Crystal, Space group, Theory, Bulk modulus [GPa]
tetragonal rubidium hexachlorotellurate, "I4/m, #87", PBEsol, 11
monoclinic NiPd7B4, "Cm, #8", MACE-MPA-0 (machine-learned potential), 175
monoclinic yttrium pyrogermanate, "C2/m, #12", r2SCAN, 133
orthorhombic Sc3InTi2Zn2N2, "Fmmm, #69", PET-OMat-S (machine-learned potential), 104
tetragonal Zr4MoC4, "I4/m, #87", MACE-MPA-0 (machine-learned potential), 225
tetragonal FeNi4Zn3, "P4/mmm, #123", PBEsol, 179
monoclinic Mg4Al3GaS10, "Cm, #8", MACE-MPA-0+D3(BJ) (machine-learned potential), 50
rhombohedral Pt6Ga8Si, "R-3, #148", PBEsol, 155
hexagonal Zr2PdAl3, "P63/mmc, #194", PET-OMat-S (machine-learned potential), 119
Ti5Pt3, Cmmm, MACE-MPA-0 (machine-learned potential), 169
orthorhombic AuCu2Zn, "Pmm2, #25", PBEsol, 153
Ga2Al2PSb2As, Pmm2, PET-OMat-S (machine-learned potential), 56
trigonal RbLiSnBr6, "P312, #149", SevenNet-l3i5+D3(BJ) (machine-learned potential), 13
cubic Nb2VMo, "F-43m, #216", PBEsol, 207
orthorhombic TaNbPd10Ag4, "Cmmm, #65", MACE-MPA-0 (machine-learned potential), 142
orthorhombic NbSi2C3, "Imm2, #44", PBEsol, 206
monoclinic FeCo4NiPd2, "Cm, #8", PET-OMat-S (machine-learned potential), 166
monoclinic Cs3KAg2SbAs, "Pm, #6", MACE-MPA-0 (machine-learned potential), 15
monoclinic NiCuS4, "C2/c, #15", rVV10, 39
monoclinic Tl5Br4I, "C2/m, #12", PET-OMat-S (machine-learned potential), 16
double perovskite MgLa2PtO6, -, MACE-MPA-0 (machine-learned potential), 140
Ta2CoSi2, Immm, PET-OMat-S (machine-learned potential), 220
orthorhombic MgTa2S4, "Pnnm, #58", PET-MAD-S 1.6+D3(BJ) (machine-learned potential), 92
BeCd3TeSe3, R3m, r2SCAN, 54